r²SCAN predicts that a substitutional Mn impurity at the Sc site (MnSc) in ScCoNiGa [F-43m, cubic] (1 in 8) has an a-axis lattice constant of 5.962 angstrom, a mean dopant–neighbour distance over the 8 closest atoms of 2.489 angstrom and a relative change in volume per atom of -1.622 %.
EAM (force field) gives AgCuAl [P2_1/m, monoclinic] an atomic volume of 15.5 Å³/atom.
HSE06 predicts that a substitutional W impurity at the Zr site (WZr) in ordered Hf0.5Zr0.5N [P-6m2, hexagonal] (1 in 9) has an average DOS within approximately ±0.4 eV of the Fermi level of 0.214 states/eV per atom.
HSE06 gives a substitutional Sb impurity at the Sn site (SbSn) (next to 2 Ge and 2 Si) in ordered Sn0.125Ge0.3125Si0.5625 [P1, triclinic] (1 in 4) a calculated widest DOS gap near the Fermi level EF of 0.845 eV and a calculated energy gap between occupied and unoccupied states of 0.000 eV.
SG4 gives Sn6Ge2TeSe7 [I4/mmm] (remark: doubtful: the cell and its end members may not have kept one structure) an enthalpy of mixing ΔH_mix from the P4/mmm end members Sn3GeTe4 and Sn3GeSe4 of -2.068 meV atom⁻¹.
r²SCAN gives the (010) surface of TaNb5Ru6 [Immm] (10.3 Å film) a surface energy per unit area of 2.77 J m⁻².
In the lab, SnSe2 (P-3m1) shows an electron affinity of 5.18 eV (n-type). r²SCAN gives an atomically thin sheet of SnSe2 [R-3m, rhombohedral] (5 layers) a CBM depth below vacuum of 5.50 eV.
r²SCAN gives LaY5PSb5 [Cm, monoclinic] an avg. distance from La to its 6 NNs of 3.171 angstrom and an avg. distance from Y to its 6 NNs of 3.080 angstrom.
HSE06 gives MoSi3C4 [Cm, monoclinic] a calculated electronic band gap of 0.00 eV.
HSE06 gives a neutral In-on-P antisite (site 7 of 7) in InGa2Al4P7 [Imm2] (28-atom cell) a calculated energy gap between occupied and unoccupied states of 0.000 eV.
r²SCAN gives K2LiAlH6 [Fm-3m] an a-axis lattice constant of 7.763 angstrom.
r²SCAN gives V2Zn3HgGa2 [Fmmm, orthorhombic] a volumetric mass density of 8.991 g/cm³, an average nearest-neighbor distance of 2.708 angstrom, an a-axis lattice constant of 7.626 angstrom, a b of 7.694 angstrom, a lattice constant c of 8.034 angstrom and an avg. distance from Zn to its 12 NNs of 2.753 angstrom.
r2SCAN+SOC gives the ZrCuAl (11-20) surface [P-6m2, hexagonal] (8.4 Å film) a surface energy per unit area of 2.00 J m⁻².
r²SCAN gives a neutral Hf vacancy (next to 3 Se and 3 Te) in a sheet of HfSeTe (27-atom cell, from the pure elements) an E_form of 5.71 eV.
r²SCAN predicts that CsAlTe2 [C2/c, monoclinic] has an atomic volume of 42.1 Å³/atom.
LDA predicts that the LiScF4 (001) surface [I4_1/a, tetragonal] (12.5 Å film) has a CBM depth below vacuum of 3.40 eV.
r2SCAN+D3(BJ) predicts that TaNb2Ir [P4_2/mmc, tetragonal] has an average DOS within approximately ±0.4 eV of the Fermi level of 0.625 states/eV per atom.
As measured, undoped MoO3 (Pnma) has a band gap of 2.9 eV. r2SCAN0 gives N substituting for O (next to 2 Mo) in MoO3 [Pnna] (1 in 24) a calculated widest DOS gap near the Fermi level EF of 2.800 eV, a calculated energy gap between occupied and unoccupied states of 2.800 eV, a total magnetic moment per cell of 1 μB and a maximum local spin moment of 0.706 μB.
PBEsol gives the Cs2Hg3Ge2S8 (001) surface [P-1, triclinic] (8.5 Å film) a surface energy per unit area of 0.32 J m⁻².
HSE06+D3 gives an atomically thin sheet of SnTeS4 [P2/m, monoclinic] (1 layer) a calculated electronic band gap of 1.40 eV.
MS0 gives Nb12Al5SiC6 [P-62m] an atomic volume of 14.3 Å³/atom.
optB88-vdW gives YHBrI [P6_3mc, hexagonal] a reciprocal of the direction-averaged inverse hole effective mass of 1.001 m_e.
N12 gives the BaMgAg (100) surface [I4/mmm, tetragonal] (9.4 Å film) a surface energy per unit area of 0.56 J m⁻².
HISS gives the NaAg2Cl3 (100) surface [I4/mmm, tetragonal] (5.8 Å film) a calculated electronic band gap of 3.63 eV.
N12 gives BaRh2P2 [I4/mmm, tetragonal] an average DOS within approximately ±0.4 eV of the Fermi level of 0.684 states/eV per atom.
N12 predicts that a substitutional F impurity at the N site (FN) (next to 3 Hf and 3 Zr) in ordered Hf0.375Zr0.625N [R-3m, rhombohedral] (1 in 16) has a substitutional energy of 0.34 eV.
rev-vdW-DF2 gives an atomically thin sheet of SnWMoS6 [Cm, monoclinic] (1 layer) a calculated direct band gap of 0.645 eV.
r²SCAN gives Mg5AgIn4 [P4/mmm, tetragonal] an a-axis lattice constant of 3.282 angstrom, a lattice constant c of 20.26 angstrom, a volumetric mass density of 5.239 g/cm³, an average nearest-neighbor distance of 3.053 angstrom and a separation of the closest pair of atoms of 2.851 angstrom.
r2SCAN+D3(BJ) gives CaLa2As2 [P4/mbm, tetragonal] an average DOS within approximately ±0.2 eV of the Fermi level of 0.344 states/eV per atom.
r²SCAN predicts that Al5P2AsSb2 [Imm2] has an E_f of -0.48 eV per atom.
DD-RSH-CAM gives a neutral vacancy on the Ga sublattice (VGa) (site 2 of 3) in Sc4InGa3N8 [P3m1, trigonal] (48-atom cell) (remark: doubtful: the cells may differ in a second way, such as a distortion that only some of them made, so their differences needn't come from the stated change) a calculated widest DOS gap near the Fermi level EF of 0.467 eV and a calculated energy gap between occupied and unoccupied states of 0.412 eV.
HSE06 gives a neutral Fe antisite on the Cl site (FeCl) (1-fold site) in FeCl4 [Cmmm, orthorhombic] (30-atom cell) a calculated energy gap between occupied and unoccupied states of 0.000 eV, a total magnetic moment per cell of 3 μB and a maximum local spin moment of 4.009 μB.